Computed values

zinc titanium oxide (Zn$_2$Ti$_3$O$_8$) (space group C2/m, #12), (31$\bar{1}$) facet, O termination above O and Ti, from the bulk band edges
functional: DFT-HSE06
VBM depth below vacuum: 8.13 eV

SrAl2H2 (space group P-3m1), (01-11) surface, ending in H over Al
functional: DFT-r2SCAN
mean in-plane tensile surface stress: 0.4 N/m

Rb$_3$ErP$_2$O$_8$(01$\bar{1}$1) slab (space group P$\bar{3}$m1, #164), a half layer of Rb termination above O, from the bulk band edges
functional: DFT-r2SCAN
remark: 4f levels left out
electron affinity: -0.41 eV

ZnSr$_2$Si$_2$O$_7$ (space group P$\bar{4}$2$_1$m, #113), Zn antisite on the Sr site
functional: r2SCAN with HSE06 band edges
zero-phonon energy for hole capture at a centre of charge -1: 4.78 eV
relaxation energy for hole capture in charge state -1: 1.76 eV
mean phonon energy ħω for hole capture at q = -1: 41 meV
crossing-point barrier for nonradiative multiphonon hole capture by the center in charge state -1: 1.30 eV
luminescence band maximum for radiative capture of a hole by the defect with charge -1: 3.02 eV
emission bandwidth at 300 K for hole capture by a center of charge -1: 0.78 eV

BiAsO$_4$(010) slab (space group P2$_1$/c, #14), a half layer of O termination above O, BiO, As, O, O, As, BiO, O, 2 O and O, from the bulk band edges
functional: DFT-r2SCAN
electron affinity: 4.05 eV

Tm2Al3Si2 (space group C2/m), (001) surface, ending in half a plane of Al over Al and Tm
functional: DFT-r2SCAN
displacement of surface aluminum atoms away from the middle of the slab: -0.06 Å

Ti7P4 (space group C2/m), (20-1) surface, ending in half a plane of Ti over P
functional: DFT-r2SCAN
mean in-plane tensile surface stress: 0.4 N/m

rutile SnO$_2$ (space group P4$_2$/mnm, #136), defect pair of substitutional N on the O site and substitutional Nb on the Sn site
functional: PBE0
remark: N_O–Nb_Sn(+6) may not be converged; the host may rearrange around N_O–Nb_Sn(+6)
(+1/+6) CTL above the VBM: 1.04 eV

chromium niobium sulfide (CrNb$_3$S$_6$) (space group P6$_3$22, #182), (10$\bar{1}$1) facet, S termination above Nb, S, S, Nb, S, S, Nb, S and Cr
functional: DFT-r2SCAN
work function Φ: 4.57 eV

lithium magnesium osmium hydride (LiMg$_4$Os$_2$H$_{13}$) (space group P6$_3$/mmc, #194), (10$\bar{1}$1) facet, MgH termination above MgH$_3$
functional: DFT-r2SCAN
filled surface-state level above E$_v$: 0.27 eV
unoccupied surface-state depth (E$_c$ − E$_{ss}$): 1.19 eV
mean in-plane tensile surface stress: 0.3 N/m

copper zirconium fluoride (Cu$_2$ZrF$_8$) (space group I222, #23), (001) facet, Cu termination above 2 F
functional: DFT-r2SCAN
mean in-plane tensile surface stress: 0.0 N/m

CoC2O4·2H2O (space group C2/c), (20-1) surface, ending in 2 H over O and CoC2O4, from the bulk band edges
functional: r2SCAN+U+rVV10
VBM depth below vacuum: 4.93 eV

Cs2PSe5 (space group P-1), (101) surface, ending in Cs over 3 Se
functional: r2SCAN+rVV10
mean in-plane tensile surface stress: 0.0 N/m

CuSi$_2$P$_3$(110) slab (space group Cc, #9), Cu termination above P and Cu, from the bulk band edges
functional: DFT-r2SCAN
electron affinity: 4.13 eV

olivine-type Mg$_2$GeSe$_4$, vacancy on the Se sublattice, 8d site (0.17, 0.52, 0.25), growth conditions most favorable to the defect
functional: r2SCAN with HSE06 band edges
remark: further charges may be stable
defect formation energy E^f for a mid-gap Fermi level: 1.41 eV

Mg$_3$NF$_3$(100) slab (space group Pm$\bar{3}$m, #221), Mg$_2$NF termination above MgF$_2$, from the bulk band edges
functional: DFT-r2SCAN
electron affinity: 0.73 eV

spinel Cu2GeO4 (space group I41/amd), (112) surface, ending in half a plane of O over half a plane of Cu, half a plane of O and O, from the bulk band edges
functional: DFT-r2SCAN
electron affinity: 5.33 eV

Ag3VSe3S (space group R3m), V vacancy
functional: r2SCAN+rVV10 with HSE06 band edges
unpaired electron count at charge +1: 0.00
unpaired electron count at charge -1: 0.00
unpaired electron count at charge -2: 1
unpaired electron count at charge -3: 0.00
unpaired electron count at charge -4: 1

m-HfO$_2$, vacancy on the O sublattice, reduced coordinates (0.43, 0.17, 0.66), position 4e
functional: DD-RSH-CAM
remark: further charges may be stable
zero-phonon energy for hole capture at a centre of charge +1: 4.38 eV
relaxation energy for hole capture in charge state +1: 1.26 eV
mean phonon energy ħω for hole capture at q = +1: 50 meV
lower-bound estimate of the Huang–Rhys parameter S for hole trapping in charge state +1: 25.3
crossing-point barrier for nonradiative multiphonon hole capture by the center in charge state +1: 1.95 eV
luminescence band maximum for radiative capture of a hole by the defect with charge +1: 3.13 eV

Ag$_2$PdS$_2$O$_8$(011) slab (space group P$\bar{1}$, #2), Ag termination above O, from the bulk band edges
functional: DFT-HSE06
electron affinity: 3.84 eV

double perovskite NbYSr$_2$O$_6$(010) slab, O termination above O and SrO, from the bulk band edges
functional: DFT-r2SCAN
electron affinity: 2.54 eV

ZrTiO4 (space group P2/c), Nb on Ti's site
functional: DFT-HSE06
remark: further charges may be stable
(0/+1) CTL above the VBM: 3.85 eV
(0/+1) CTL below the CBM: 0.89 eV

Hg$_2$P$_2$Se$_6$ (space group C2/c, #15), substitutional I on the Se site, site (0.21, 0.11, 0.16), multiplicity 8, Wyckoff letter f
functional: DFT-HSE06
(-1/+1) CTL above the VBM: 1.44 eV
(-1/+1) CTL below the CBM: 0.45 eV

LaTmO3 (space group Pnma), (010) surface, ending in half a plane of LaO over O, from the bulk band edges
functional: DFT-HSE06
remark: 4f levels left out
VBM depth below vacuum: 4.74 eV